According to DFT-r2SCAN, Ba12HfO8(O2)6 [#139] has an energy of formation of -2.50 eV/atom.

At the r²SCAN+rVV10 level, BaLa2SnOS [#129] shows an energy of formation of -2.22 eV/atom.

At the DFT-r2SCAN level, Pb2Sc4HfO12 [#1] shows an energy of formation of -2.90 eV/atom.

According to DFT-HSE06, MgPd2Zn2 [#164] has an energy of formation of -0.53 eV/atom.

At the DFT-r2SCAN level, Pd6AuAl [#123] shows an energy of formation of -0.36 eV/atom.

According to DFT-HSE06, Mg4Ti3O10 [#1] has an energy of formation of -3.04 eV/atom.

According to r²SCAN+rVV10, Ga2O3 [#166] has an energy of formation of -1.98 eV/atom. Experimentally, Ga2O3 (C2/m) has a formation enthalpy of -1083.3 kJ/mol (298 K).

At the r²SCAN+rVV10 level, CsNbWO5F2 [#31] shows an energy of formation of -2.83 eV/atom.

At the DFT-PBEsol level, CsNi3Ge4 [#166] shows an energy of formation of -0.25 eV/atom.

At the DFT-r2SCAN level, KBF4 [#198] shows an energy of formation of -3.23 eV/atom. Experimentally, KBF4 (Pnma) has a formation enthalpy of -1887 kJ/mol (single crystal, 298 K, reaction calorimetry).

According to r²SCAN+rVV10, GdCuHg10Se4S8 [#1] has an energy of formation of -0.39 eV/atom.

According to DFT-r2SCAN, MnTi2O6 [#65] has an energy of formation of -2.86 eV/atom.